Calculated properties

r²SCAN+rVV10 run on amorphous SiO2, reaction Si-O + CH3OH → Si-OCH3 + H-O of one molecule with one Si-O bond, at one 1.63 Å bond picked for a low transition state, with the attacked Si bonded to 4 O, and the leaving O to 2 Si at an angle of 125° to the bond (remark: barely checked against measurements; a learned potential made the glass; probably about 0.2 eV too low, to judge by coupled cluster on molecules) finished: transition state energy E_TS (referenced to the free gas and pristine glass) = 0.24 eV, activation energy relative to the molecule's lowest-energy state next to the bond = 0.49 eV
r²SCAN-D4//ωB97X-D3(BJ) run on gaseous TaCl4(NC4H8), name: tetrachloro(pyrrolidino)tantalum (remark: not checked against measurements) finished: first vertical ionization energy = 9.08 eV, AIE = 8.11 eV, electron affinity (adiabatic) = 1.74 eV, VDE (anion) = 2.06 eV
r²SCAN-D4/SMD//B3LYP-D4 run on the aqueous cleavage of the Si-O bond of SiF3-OGe(OH)3 (a cluster model of SiGe's oxide) by HF2⁻, 3 further explicit waters, etchant at 1 mol/L, a second alternative to the lowest path found, associative path (remark: this method missed its lab check; rough, as a constrained structure stands in for a saddle) finished: Gibbs energy of activation at 25 °C taken as the largest increase from the reactants or any preceding minimum = 28.9 kJ mol⁻¹
LC-ωPBE-D3(BJ)/SMD//B3LYP-D4 run on aqueous-phase HCl attack that cleaves the Ga–O bond of the Ga-silicate model cluster Ga(OH)2(H2O)-OSi(OH)3, via initial addition of the incoming ligand to the metal, 1 M etchant as a preformed complex, 3 added explicit waters (remark: this method missed its lab check; in ωB97M-V/SMD it lies below a neighboring minimum, so is no barrier from that side; includes the metal's uptake of water; the metal may hold too few waters; forms with a further bridge, which can be much lower, were left out) finished: ΔG‡(TS2, H transfer) measured from the separated reactants at 25 °C = -28.6 kJ mol⁻¹